{"compound": "Si2CN4 (silicon carbodiimide nitride)", "space_group": "Aea2", "system": "Sn_C", "method": "DFT-r2SCAN", "remark": "this charge state isn't settled", "distance between Sn and its nearest neighbor N in the -4 charge state [angstrom]": 1.99, "Sn displacement from the ideal lattice site, charge state -4 [angstrom]": 1.47}